Simulation summary

With r2SCAN+rVV10, we obtain for R-3m RbDyS2(0001) on C2/c Y2SiO5(10-1) a separation work of 0.416 J m⁻², a shortest interatomic distance across the interface of 2.67 angstrom and an interface dipole Δ of -3.17 eV.
Calculations on R-3m Th3N4(0001) on Fm-3m CaS(100) with r2SCAN+rVV10 yield a separation work of 0.714 J m⁻², a shortest interatomic distance across the interface of 2.56 angstrom and an interface dipole Δ of 0.301 eV.
Calculations on Cmce P(010) on R-3m NiCl2(0001) with r2SCAN+rVV10 with HSE06 band edges yield a valence band lineup (P measured from NiCl₂) of 3.01 eV and a conduction band lineup (P measured from NiCl₂) of -0.836 eV.
Calculations on a V₂AlC(0001)/Ta₂N(0001) junction with r2SCAN+rVV10 yield a separation work of 5.67 J m⁻², a shortest interatomic distance across the interface of 2.54 angstrom and a contact potential difference V_CPD of -0.0689 eV.
Calculations on BL AgBiP₂Se₆ with r2SCAN+rVV10 (remark: this method failed a lab check: work of separation) yield an interfacial work of separation of 0.261 J m⁻².
Calculations on a Mo(110)/Tl₂O(0001) junction with r2SCAN+rVV10 (remark: this method failed a lab check: work of separation) yield a separation work of 1.47 J m⁻².
Calculations on a Ti₂GaC(0001)/Au(111) junction with r2SCAN+rVV10 yield a separation work of 4.27 J m⁻², a shortest interatomic distance across the interface of 2.65 angstrom and a contact potential difference V_CPD of -0.416 eV.
With r2SCAN+rVV10, we obtain for P63/mmc Mg(0001) on P43212 ZnP2(001) a shortest interatomic distance across the interface of 2.56 angstrom and an interface dipole Δ of -0.159 eV.